Calculated properties

According to PBE0, Cl5 F3 Pd2 (space group No. 8) (remark: doubtful) has a computed bandgap energy of 2.15 eV.